Within HSE06 hybrid DFT, Cs₄InSbCl₁₂ in P4/mmm, no. 123 is found to have a computed E_gap with SO coupling of 2.13 eV.

BiSn₃S₆ in P2₁/m, no. 11 was studied in HSE06 hybrid DFT, where its computed E_gap with SO coupling equals 0.00 eV.

Within r2SCAN meta-GGA, TiW₂Ir₉ in P4/mmm, no. 123 is found to have a computed E_gap with SO coupling of 0.00 eV.

Ca₂AuTe in Cmcm, no. 63 was studied in HSE06 hybrid DFT, where its computed E_gap with SO coupling equals 0.00 eV.